Compound  Symmetry  Theory  Calculated smallest direct gap [eV]
CdZn2Te3  P3m1  HSE06@PBE  1.469